Simulation summary

When the (100) surface of B₂CNi₂Sm in #139 (5.4 Å film) is calculated with HSE06, the work function is 3.6 eV.
When the (100) surface of Cu₂MnNi in #139 (7.0 Å film) is calculated with PBEsol, the work function is 4.5 eV.
When the (100) surface of Al₃Cu₄Ir₃ in #10 (22.5 Å film) is calculated with r2SCAN (remark: doubtful: the cells may differ in a second way, such as a distortion that only some of them made, so their differences needn't come from the stated change), the work function is 4.6 eV.
We ran r2SCAN+SOC on the (001) surface of Mo₆TaW₅ in #71 (6.7 Å film) and found that its work function is 4.8 eV.
When the (100) surface of InLaO in #129 (8.1 Å film) is calculated with r2SCAN, the work function is 2.8 eV.
When the (111) surface of Pt (9.0 Å film) is calculated with TM, the work function is 5.7 eV. Experiment gives the (111) surface of Pt (Fm-3m) a work function of 5.9 eV ((111) face, clean surface).
When the (112̄0) surface of PdPt in #187 (6.8 Å film) is calculated with HSE06, the work function is 4.9 eV.
We ran PBEsol on the (11-20) surface of Cr2SbTe6 in P-31m (10.5 Å film) (remark: not the ground state) and found that its work function is 5.0 eV.
We ran LDA on the (110) surface of VCr in Imma (5.8 Å film) and found that its work function is 3.8 eV.
We ran vdW-DF3-opt2 on a sheet of PdNb2S4Se2 in C2/m (2 layers) and found that its work function is 5.6 eV.
We ran r2SCAN+SOC on the (100) surface of BaIrPtGa2 in P4/nmm (4.4 Å film) and found that its work function is 3.1 eV.
When the (110) surface of C₅HfTi₄ in #12 (8.8 Å film) is calculated with r2SCAN+SOC, the work function is 3.9 eV.
We ran PBEsol on the (100) surface of CrRu₃ in #44 (4.0 Å film) and found that its work function is 4.5 eV.
We ran HSE12s on a (001) film of Mg₃PdPt (about 9 Å thick ({110} on the underlying tetragonal axes), with Ag for the outermost Mg) and found that its work function is 4.4 eV.
We ran PBEsol on the (112̄0) surface of Pt₃Si₆Ti in #156 (3.8 Å film) and found that its work function is 4.8 eV.
When a (110) film of AlCoCuIr (about 8 Å thick, with Ni for the outermost Al) is calculated with r2SCAN, the work function is 4.8 eV.